| Compound | Symmetry | Method | Electronic permittivity | Refractive index | Birefringence | Reflectance below the gap | Electronic polarisability [Å³ per formula unit] |
|---|---|---|---|---|---|---|---|
| LaNbO3(TeO3) | P-1, triclinic | HSE06 hybrid DFT | 4.20 | 2.05 | 0.128 | 0.118 | 16.1 |